formula & case & functional & remark & in-plane IR intensity per cell (x + y) [km/mol] \\
\hline
Si(110) with adsorbed H covering the rest of the surface & band of the twist of SiH2 bonded to Ge and Si (mixed with the rock of SiH3 bonded to Si; one mode per cell) at the reacting site after the step Si2H6(g) → Si2H5* + H* (at two bonded surface atoms (bare Ge and bare Ge)), 1.3 nm² surface cell & PBEsol & not checked against measurements; the product may have lower forms; rough, from few k-points & 5.0 \\
α-cristobalite SiO2(101) with 4.9 single silanols per nm² & band of the torsion of OH bonded to Si (2 modes per cell) at the reacting site before the step Hf-O-H* + SiCl4 → Hf-O-SiCl3* + HCl (earlier: HfCl4 binds at O-H and loses Cl as HCl, then H2O replaces the grafted group's Cl with OH, releasing HCl (three times)), 1.6 nm² cell & PBEsol & not checked against measurements; rough, from few k-points & 220 \\